Calculated properties

According to DD-r2SCANH, Mg2CdZn2O5 in Imm2 has a calculated band gap Eg of 3.7 eV.
At the DFT (LDA) level, RhTiSc in P4/nmm shows an average volume per atom of 17 Å^3/atom.
According to r2SCAN+rVV10, rhombohedral NiF3 in R-3c has a net magnetization of 0.2 μB per atom.
According to DFT-PBEsol, Mg3HgS4 in P-43m (+3% biaxial strain in the (110) plane) has a min. optical phonon freq. at Γ (imag. as negative) of 55.99 cm^-1, an average high-frequency dielectric constant of 5.184 and a mean long-wavelength refractive index of 2.277.
At the DFT-HSE06 level, Ga2AlNP2 in I-4m2 (-1.5% uniaxial strain along [001]) shows a calculated direct band gap of 1.655 eV.
At the DFT-HSE06 level, AlGa3In2P2As4 in P1 shows a maximum zone-centre phonon frequency ω_max of the modelled cell of 396.9 cm^-1 and an alloy formation enthalpy from the R3 parent compounds Ga5AlP2As4 and In5AlP2As4 of 12.12 meV atom⁻¹.
According to SCAN, delafossite CoPtO2 (+2.4% biaxial strain in (0001), no Poisson relaxation) has an energy relative to the unstrained structure of 18.87 meV atom⁻¹ and a mean in-plane stress σ∥ (positive = tensile) of 12.08 GPa.
At the PBEsol+DMFT level, RhCaSi in P4/nmm shows a calculated band gap Eg of 0.0 eV.
According to DFT-HSE06, Ag3SbS2TeSe in P1 has an average volume per atom of 27 Å^3/atom.
According to DFT-PBEsol, In3BP4 in P-4m2 has a Debye temperature derived from elastic moduli of 337.0 K.
According to DFT-r2SCAN, TiZr2SiO8 in C222 has an average volume per atom of 12 Å^3/atom.
At the PET-OMAD-S (machine-learned potential) level, Mg2Au2Sr3P4 in P-3m1 shows a min. optical phonon freq. at Γ (imag. as negative) of 46.25 cm^-1.
According to DFT-r2SCAN, ZnCdTe2 in Pmm2 has an average volume per atom of 32 Å^3/atom.
According to SevenNet-0 (machine-learned potential), CaSbO2Cl in P21/m has a shear modulus (VRH average) of 17.96 GPa, an aggregate Young's modulus Y (VRH) of 47.22 GPa, an isotropic Poisson ratio (VRH) of 0.314, a polycrystalline longitudinal sound velocity of 4.142 km s⁻¹, a shear sound speed (polycrystalline) of 2.155 km s⁻¹ and a Debye temperature derived from elastic moduli of 265.9 K.
At the DFT-r2SCAN level, MoNbN2 in Pmc21 shows a dimensionless electron–phonon coupling λel-ph of 0.617 and an electron MFP at room temperature of 4.712 nm.
According to DFT-PBEsol, Y3InO6 in R3 (remark: doubtful) has a hole conductivity effective mass (directional harmonic mean) of 4.439 m_0.
At the vdW-DF2 level, TaP in I41md (-0.8% isotropic strain within the (001) plane) shows an energy relative to the unstrained structure of 2.456 meV atom⁻¹ and a mean in-plane stress σ∥ (positive = tensile) of -2.904 GPa.
At the DFT-r2SCAN level, Li2LaAlO4 in I-42m shows an a-axis length of 5.187 Å, a lattice parameter c of 6.660 Å, a crystallographic density Dx of 4.518 g/cm3 and a nearest-neighbor distance averaged over all atoms of 1.907 Å.
According to DFT-HSE06, AlRh2Ba2 in R-3m has a calculated band gap Eg of 0.0 eV.
At the DFT (LDA) level, InSbO3 in R3m shows an average volume per atom of 15 Å^3/atom.
At the DFT-HSE06 level, PbSrO3 in R-3 shows a me* of 0.38 m_0.
At the HLE17 level, K2ScSbTe3S in Pm shows a hole conductivity effective mass (directional harmonic mean) of 1.551 m_0.
According to DFT-PBEsol, cubic double perovskite WMgBa2O6 has a min. optical phonon freq. at Γ (imag. as negative) of 117.5 cm^-1, an average κL at room temperature of 6.222 W m-1 K-1 and an average lattice thermal conductivity of the isotopically pure crystal at room temperature of 6.293 W m-1 K-1.
At the DFT-r2SCAN level, RuIr in I41/amd shows a phonon-limited basal-plane resistivity at room temperature of 6.864 micro-ohm cm, a phonon-limited resistivity along the c axis at room temperature of 7.580 micro-ohm cm, a dimensionless electron–phonon coupling λel-ph of 0.554 and an electron MFP at room temperature of 6.250 nm.